Calculated properties

[HSE06 + transition-state theory with a kT/h prefactor] Si_3≡C• defect near the interface of SiO2 on the polar faces of 4H-SiC, 0.8 Å into the 4H-SiC from interface 2, the C face, (000-1), of 4H-SiC against SiO2, total charge 0, reaction: C-H + H′2 → C-H′ + HH′ (remark: one path at one site in one model; this method missed its lab check): common logarithm of the forward rate coefficient in s⁻¹, with zero-point correction, at 125 °C = -32.5, common logarithm of the forward rate coefficient in s⁻¹, with zero-point correction, at 400 °C = -13.7, log10 k_r (s⁻¹, ZPE-corrected, T = 125 °C) = -32.5, log10 k_r (s⁻¹, ZPE-corrected, T = 400 °C) = -13.7
[RPBE + transition-state theory with a kT/h prefactor] a Si dangling bond (backed by two Si and one O) near the interface of SiO2 on Si(001) (model 3), 0.7 Å into the Si from interface 2, total charge 0, reaction: Si-H → bare Si + H in a nearby bond (remark: one path at one site in one model; the same calculation in HSE06 missed its lab check): common logarithm of the forward rate coefficient in s⁻¹, with zero-point correction, at 125 °C = -20.0, common logarithm of the forward rate coefficient in s⁻¹, with zero-point correction, at 400 °C = -6.3, log10 k_r (s⁻¹, ZPE-corrected, T = 125 °C) = 5.0, log10 k_r (s⁻¹, ZPE-corrected, T = 400 °C) = 8.5
[r2SCAN + transition-state theory with a kT/h prefactor] V_O near the a-HfO2/a-InGaZnO4 interface, 5.6 Å into the amorphous HfO2 from interface 2, total charge +1, reaction: H in the O vacancy → the vacancy + H on a nearby anion (remark: one path at one site in one model; may include a change elsewhere in the stack; not checked against measurements): common logarithm of the forward rate coefficient in s⁻¹, with zero-point correction, at 125 °C = -15.8, common logarithm of the forward rate coefficient in s⁻¹, with zero-point correction, at 400 °C = -3.9
[HISS + transition-state theory with a kT/h prefactor] gallium dangling bond back-bonded to three nitrogen atoms near the interface of SiO2 on polar GaN faces, 0.7 Å into the GaN from interface 1, the Ga face, (0001), of GaN against SiO2, total charge 0, reaction: Ga-H + HF → Ga-F + H2 (remark: one path at one site in one model; the H2 is bound to the site; an end point may not be fully relaxed; more than one step, with one saddle converged; not checked against measurements): common logarithm of the forward rate coefficient in s⁻¹, with zero-point correction, at 125 °C = 9.4, common logarithm of the forward rate coefficient in s⁻¹, with zero-point correction, at 400 °C = 11.1
[HISS + transition-state theory with a kT/h prefactor] SiO2 on biaxially strained Si0.75Ge0.25(110) (in-plane lattice constant of Si), Si dangling bond (backed by three Si, a centre of the Pb family) near the interface, 0.7 Å into the Si0.75Ge0.25 from interface 2, total charge 0, reaction: Si• + H2 → Si-H + H (remark: one path at one site in one model; the released atom ends up bonded, not free; the same calculation in HSE06 missed its lab check): common logarithm of the forward rate coefficient in s⁻¹, with zero-point correction, at 125 °C = 1.0, common logarithm of the forward rate coefficient in s⁻¹, with zero-point correction, at 400 °C = 6.1, log10 k_r (s⁻¹, ZPE-corrected, T = 125 °C) = 7.4, log10 k_r (s⁻¹, ZPE-corrected, T = 400 °C) = 9.9
[HSE06 + transition-state theory with a kT/h prefactor] near-interface As dangling bond back-bonded to one Al, one Ga and one In in Al2O3/As-terminated In0.5Ga0.5As(001), 1.1 Å into the In0.5Ga0.5As from interface 1, the upper As-terminated (001) face of In0.5Ga0.5As against Al2O3, total charge 0, reaction: As-H → bare As + H on a nearby anion (remark: one path at one site in one model; not checked against measurements): common logarithm of the forward rate coefficient in s⁻¹, with zero-point correction, at 125 °C = 3.2, common logarithm of the forward rate coefficient in s⁻¹, with zero-point correction, at 400 °C = 7.4
[r2SCAN+rVV10 + transition-state theory with a kT/h prefactor] host In-O bond close to the interface of an amorphous Al2O3 film on amorphous In3GaZn2O8, 3.3 Å into the amorphous In3GaZn2O8 from interface 2, total charge 0, reaction: In-O + H2O → In-OH + H-O (remark: one path at one site in one model; an end point may not be fully relaxed; not checked against measurements): common logarithm of the forward rate coefficient in s⁻¹, with zero-point correction, at 125 °C = 10.3, common logarithm of the forward rate coefficient in s⁻¹, with zero-point correction, at 400 °C = 11.6, log10 k_r (s⁻¹, ZPE-corrected, T = 125 °C) = 5.8, log10 k_r (s⁻¹, ZPE-corrected, T = 400 °C) = 8.9
[HSE06 + transition-state theory with a kT/h prefactor] V_O near the a-HfO2/a-In3GaZn2O8 interface, 2.0 Å into the amorphous In3GaZn2O8 from interface 2, total charge +1, reaction: H in the O vacancy → the vacancy + H on a nearby anion (remark: one path at one site in one model; may include a change elsewhere in the stack; not checked against measurements): common logarithm of the forward rate coefficient in s⁻¹, with zero-point correction, at 125 °C = -4.4, common logarithm of the forward rate coefficient in s⁻¹, with zero-point correction, at 400 °C = 2.9, log10 k_r (s⁻¹, ZPE-corrected, T = 125 °C) = 0.7, log10 k_r (s⁻¹, ZPE-corrected, T = 400 °C) = 5.9
[HISS + transition-state theory with a kT/h prefactor] an O dangling bond (backed by one Ge) near the interface of GeO2 on Ge(001), 5.0 Å into the amorphous GeO2 from interface 2, total charge 0, reaction: O-H → bare O + H on a nearby anion (remark: one path at one site in one model; not checked against measurements): common logarithm of the forward rate coefficient in s⁻¹, with zero-point correction, at 125 °C = -13.1, common logarithm of the forward rate coefficient in s⁻¹, with zero-point correction, at 400 °C = -2.2
[HSE06 + transition-state theory with a kT/h prefactor] threefold-coordinated Si atom bonded to two Si and one O, close to the interface of HfO2/SiO2 on Si(001), 0.5 Å into the Si from interface 4, the lower (001) face of Si against SiO2, total charge 0, reaction: Si-H + H2O → Si-OH + H2 (remark: one path at one site in one model; the molecule starts bonded to another atom; not checked against measurements): common logarithm of the forward rate coefficient in s⁻¹, with zero-point correction, at 125 °C = -15.7, common logarithm of the forward rate coefficient in s⁻¹, with zero-point correction, at 400 °C = -3.8
[HISS + transition-state theory with a kT/h prefactor] V_O near the a-Al2O3/a-InGa3Zn2O8 interface, 5.2 Å into the amorphous Al2O3 from interface 1, total charge +1, reaction: H in the O vacancy → the vacancy + H on a nearby anion (remark: one path at one site in one model; not checked against measurements): common logarithm of the forward rate coefficient in s⁻¹, with zero-point correction, at 125 °C = -20.1, common logarithm of the forward rate coefficient in s⁻¹, with zero-point correction, at 400 °C = -6.4
[HSE06 + transition-state theory with a kT/h prefactor] an O vacancy near the interface of amorphous Al2O3 on bixbyite In2O3(001), 5.2 Å into the amorphous Al2O3 from interface 1, total charge 0, reaction: the O vacancy + H2 → 2 H on its cations (remark: one path at one site in one model; not checked against measurements): common logarithm of the forward rate coefficient in s⁻¹, with zero-point correction, at 125 °C = 3.1, common logarithm of the forward rate coefficient in s⁻¹, with zero-point correction, at 400 °C = 7.3, log10 k_r (s⁻¹, ZPE-corrected, T = 125 °C) = -15.1, log10 k_r (s⁻¹, ZPE-corrected, T = 400 °C) = -3.5
[r2SCAN + transition-state theory with a kT/h prefactor] silicon dangling bond back-bonded to three nitrogen atoms near the interface of Si3N4 on polar Al0.25Ga0.75N faces, 1.0 Å into the amorphous Si3N4 from interface 2, the N face, (000-1), of Al0.25Ga0.75N against Si3N4, total charge 0, reaction: Si• + H2 → Si-H + H (remark: one path at one site in one model; not checked against measurements): common logarithm of the forward rate coefficient in s⁻¹, with zero-point correction, at 125 °C = 7.6, common logarithm of the forward rate coefficient in s⁻¹, with zero-point correction, at 400 °C = 10.0
[r2SCAN + transition-state theory with a kT/h prefactor] host Hf-O bond close to the interface of an amorphous HfO2 film on amorphous In2O3, 1.5 Å into the amorphous HfO2 from interface 2, total charge 0, reaction: among the atoms of Hf-O + H2, a step that breaks In-O, In-O, In-O, In-O, In-O, O-Hf and H-H and forms In-O, In-O, In-O, In-O, In-O, In-O, In-O, O-H and O-H (remark: one path at one site in one model; a more direct path may be much lower; an end point may not be fully relaxed; may include a change elsewhere in the stack; more than one step, with one saddle converged; not checked against measurements): common logarithm of the forward rate coefficient in s⁻¹, with zero-point correction, at 125 °C = 0.7, common logarithm of the forward rate coefficient in s⁻¹, with zero-point correction, at 400 °C = 5.9
[RPBE + transition-state theory with a kT/h prefactor] Ge-centred dangling bond with Si₂Ge back-bonds near the SiO2/Si0.25Ge0.75(001) interface with Si0.25Ge0.75 at its own relaxed lattice constant, 0.9 Å into the Si0.25Ge0.75 from interface 1, total charge 0, reaction: Ge• + H2 → Ge-H + H (remark: one path at one site in one model; the released atom ends up bonded, not free; the same calculation in HSE06 missed its lab check): common logarithm of the forward rate coefficient in s⁻¹, with zero-point correction, at 125 °C = 5.7, common logarithm of the forward rate coefficient in s⁻¹, with zero-point correction, at 400 °C = 8.9
[r2SCAN+rVV10 + transition-state theory with a kT/h prefactor] regular Hf-O bond near the interface of amorphous HfO2 on monolayer MoS2, 2.1 Å into the amorphous HfO2 from interface 1, total charge 0, reaction: Hf-O + H2 → Hf-H + H-O (remark: one path at one site in one model; not checked against measurements): common logarithm of the forward rate coefficient in s⁻¹, with zero-point correction, at 125 °C = 6.0, common logarithm of the forward rate coefficient in s⁻¹, with zero-point correction, at 400 °C = 9.1